crystal	system	functional	remark	result
bare TiN(100)	reaction [C3H4F3S]* + Ru(tmm)(CO)3 → [C3H4F3S]Ru(tmm)(CO)2* + CO (Ru(tmm)(CO)3 = tricarbonyl(trimethylenemethane)ruthenium) at a full inhibitor layer of CF3C2H4SH (bound by CF3C2H4SH → C3H4SF3* + ½ H2; 5.6 per nm²), 1.78 nm² cell	rev-vdW-DF2//r2SCAN+rVV10	not checked against measurements; from a constrained structure, not a true saddle	transition-state energy relative to the separated reactants 8.25 eV; activation barrier from the adsorbed state 8.47 eV
clean ruthenium (0001) surface	reaction [C8H17S]* + Ru(EtCp)2 → EtCp* + [C8H17S]Ru(EtCp) (Ru(EtCp)2 = bis(ethylcyclopentadienyl)ruthenium) at a full inhibitor layer of 1-octanethiol (bound by OctSH → C8H17S* + ½ H2; 5.7 per nm²), less one molecule per cell,, slab cell with a surface area of 1.57 nm²	r2SCAN+rVV10	not checked against measurements; a higher saddle may lie on the way; an inhibitor lifts off the surface, over an unknown barrier; from a constrained structure, not a true saddle; includes a rearrangement of the surface; the reference layer relaxed to a lower form; the top may be a constrained point on the way into the layer	transition-state energy relative to the separated reactants 2.81 eV; activation barrier from the adsorbed state 3.35 eV
native oxide of molybdenum, modeled as amorphous MoO3 with 4.1 OH per nm²	bis(ethylcyclopentadienyl)ruthenium adsorbed on a full inhibitor layer of pyridine (bound by pyridine → C5H4N* + H*; 2.0 per nm²), less one molecule per cell,, slab cell with a surface area of 1.46 nm²	HSE06-D3(BJ)//r2SCAN+rVV10	not checked against measurements; one patch of a glass that a learned potential made	E_ads of the molecule (negative = bound) -0.97 eV
OH-terminated monoclinic HfO2(-111) (2.3 terminal and 2.3 bridging OH nm⁻²)	reaction O-H* + HfCp(NMe2)3 → O-Hf(C5H5)(NMe2)2* + HNMe2 (HfCp(NMe2)3 = (cyclopentadienyl)tris(dimethylamido)hafnium), at a gas pressure of 10 Pa, in a 1.31 nm² simulation cell	transition-state theory on rev-vdW-DF2//r2SCAN+rVV10	this method missed its lab check on sticking probabilities; a lower path may exist	common logarithm of the rate coefficient for the reverse process (per second) at 250 °C 9.7; log10 of the probability of reaction per gas-surface collision at 250 °C -0.1
Ru(0001) surface covered by disordered RuO2 with 3.8 OH/nm² (Ru native-oxide model)	bis(ethylcyclopentadienyl)ruthenium adsorbed on a full inhibitor layer of aniline (bound by aniline + OH* → C6H6N* + H2O; 3.8 per nm²), less one molecule per cell,, at a gas pressure of 10 Pa, in a 1.57 nm² simulation cell	transition-state theory on optB88-vdW//r2SCAN+rVV10	not checked against measurements; its electronic state is in doubt; one patch of a glass that a learned potential made; with estimated vibrations	log10(equilibrium coverage) of the molecularly adsorbed species at 250 °C, as a fraction of sites and with reactions neglected -0.4
a-Si3N4 surface at coverages of 4.3 nm⁻² for F and 4.3 nm⁻² for NH	reaction Hf(MeCp)2Me(OMe) → Hf(MeCp)2(OMe)* + Me* (opening one of the surface's Si-N bonds; Hf(MeCp)2Me(OMe) = methoxo(methyl)bis(methylcyclopentadienyl)hafnium), at a gas pressure of 10 Pa, in a 1.16 nm² simulation cell	transition-state theory on r2SCAN+rVV10	this method missed its lab check on sticking probabilities; its edge-sharing tetrahedra may be unusually reactive; one patch of a glass that a learned potential made; the product can fall back, so it assumes a further step that takes 1 s; the saddle may be that of another motion; the slab has a lower form; with estimated vibrations	lg(r_net / s⁻¹) per site, competing pathways excluded, T = 150 °C -8.4; lg(r_net / s⁻¹) per site, competing pathways excluded, T = 250 °C -7.7; lg(r_net / s⁻¹) per site, competing pathways excluded, T = 350 °C -8.1; lg(r_net / s⁻¹) per site, competing pathways excluded, T = 450 °C -9.4
clean tungsten (110) surface	reaction [C5H14NSi]* + Y(MeCp)3 → MeCp* + [C5H14NSi]Y(MeCp)2* (Y(MeCp)3 = tris(methylcyclopentadienyl)yttrium) at a full inhibitor layer of (dimethylamino)trimethylsilane (bound by SiMe3(NMe2) → SiC5H14N* + ½ H2; 2.0 per nm²), at a gas pressure of 10 Pa, in a 1.48 nm² simulation cell	transition-state theory on r2SCAN+rVV10	not checked against measurements; from a constrained structure, not a true saddle; the product can fall back, so it assumes a further step that takes 1 s; with estimated vibrations	lg(r_net / s⁻¹) per site, competing pathways excluded, T = 150 °C -19.7; lg(r_net / s⁻¹) per site, competing pathways excluded, T = 250 °C -19.1; lg(r_net / s⁻¹) per site, competing pathways excluded, T = 350 °C -18.7
Si(100)-(2×1), with one H on each dimer atom	reaction Si-H* + MoO2(acac)2 → Si-(MoO2(acac)2·H)* (MoO2(acac)2 = bis(acetylacetonato)dioxomolybdenum), 2.36 nm² cell	r2SCAN+rVV10	not checked against measurements; the path was followed in a higher electronic state	reaction energy from the separated reactants to the adsorbed products -1.58 eV
alpha-cristobalite SiO2(101) with 4.9 surface hydroxyls per nm² present as single silanols	reaction O-[C3H9Si]* + MoCl5 → O-MoCl4* + [C3H9Si]Cl at a full inhibitor layer of (dimethylamino)trimethylsilane (bound by SiMe3(NMe2) + H* → SiC3H9* + C2H7N; 2.5 per nm²), less one molecule per cell,, at a gas pressure of 10 Pa, in a 1.63 nm² simulation cell	transition-state theory on optB88-vdW//r2SCAN+rVV10	not checked against measurements; an unconfirmed saddle; with estimated vibrations	decadic logarithm of the rate coefficient in s⁻¹ for reaction out of the adsorbed state at 400 °C -9.0
bare Co(0001)	reaction Mo(cht)(CO)3 → Mo(cht)(CO)2* + CO* (Mo(cht)(CO)3 = tricarbonyl(cycloheptatriene)molybdenum), 0.84 nm² cell	RPBE//r2SCAN+rVV10	r2SCAN+rVV10 missed its lab check on barriers	activation barrier from the adsorbed state 0.14 eV; transition-state energy relative to the separated reactants 0.32 eV
amorphous Ta2O5 surface with an OH density of 4.7 nm⁻²	reaction O-H* + MoCl5 → O-MoCl4* + HCl at a full inhibitor layer of trimethoxy(propyl)silane (bound by Si(nPr)(OMe)3 + H* → SiC5H13O2* + CH4O; 1.6 per nm²), at a gas pressure of 10 Pa, in a 1.27 nm² simulation cell	transition-state theory on HSE06-D3(BJ)//r2SCAN+rVV10	not checked against measurements; one patch of a glass that a learned potential made; the slab has a lower form; with estimated vibrations	lg(r_net / s⁻¹) per site, competing pathways excluded, T = 250 °C -0.7; lg(r_net / s⁻¹) per site, competing pathways excluded, T = 400 °C -0.7; lg(r_net / s⁻¹) per site, competing pathways excluded, T = 550 °C -0.6
amorphous Al2O3 surface with an OH density of 7.2 nm⁻²	reaction O-[C4H11Si]* + MoO2Cl2 → O-MoOCl2(O[C4H11Si])* at a full inhibitor layer of butylsilane (bound by SiH3(nBu) + H* → SiC4H11* + H2; 2.7 per nm²), less one molecule per cell,, slab cell with a surface area of 1.11 nm²	r2SCAN+rVV10	an unconfirmed saddle; one patch of a glass that a learned potential made; the slab has a lower form	Bader charge on the reacting Si atom in the transition state 2.98 e; Bader charge on the reacting Mo atom in the transition state 2.57 e